Simulation summary

1. SiF* + H* → HF* + Si* on an Si-terminated TaSi2(10-12) slab: RPBE//rev-vdW-DF2 (remark: not checked against measurements) reaction energy with each species adsorbed separately 1.30 eV
2. the reaction Ta(CH3O)5* → Ta(CH3O)4* + CH3O* on Al-terminated Al3Ta(110): harmonic transition-state theory on optB88-vdW//rev-vdW-DF2 (remark: the same calculation in rev-vdW-DF2 missed its lab check on barriers; no saddle, as the path falls straight to the products) log10 of the forward rate constant in s⁻¹ at 200 °C 7.0, log10 of the forward rate constant in s⁻¹ at 300 °C 7.8, log10 of the forward rate constant in s⁻¹ at 400 °C 8.3, 300 °C reverse rate constant per site at unit coverages, log10(k/s⁻¹) 6.8, log10 of the reaction probability per incident gas molecule at 300 °C 0.0
3. amorphous InGaZnO4 (cooled at 270 K/ps), O atom (bonded to 1 In and 3 Zn; 3.08 Å from the defect) at an O vacancy holding one H (charge +1; as H on metal; the missing O was bonded to 1 In and 2 Ga; nearest metals Ga at 1.8 Å, Ga at 2.0 Å, In at 2.5 Å, In at 3.2 Å and Zn at 3.2 Å): LAK on r2SCAN geometries (remark: such values missed their lab check; a learned potential made the glass; includes a lasting rearrangement of the glass) ¹⁷O QCC (C_Q) 3.92 MHz
4. [Mg(H2PO4)(H2O)5]⁺(aq), octahedral, singlet, ligand bound by 1 phosphoryl O, protonated at phosphoryl O ×2; ligand, in any protonation state: phosphate: B3LYP-D4/C-PCM with 12 explicit outer waters Mg–O(ligand phosphoryl) bond distance (mean) 2.072 Å, Mg–water bond distance (avg.) 2.105 Å, nHB donated to outer-shell waters 9, H-bond count with outer waters (solute as acceptor) 5